{"compound": "La2Li3MgPd4", "space_group": "C222", "method": "r²SCAN+SOC", "remark": "doubtful", "energy of mixing from Mg2LaPd2 and Li2LaPd2 in the I4/mmm structure [meV/atom]": -10.82}